First-principles data

- orthorhombic Sr₆CGeO₂ [Imm2, #44]: BLYP+D3(BJ) computed direct gap Eg,dir 0.802 eV
- cubic Y₄Sb₂Se₃ [P4̄3m, #215]: r²SCANh computed direct gap Eg,dir 0.586 eV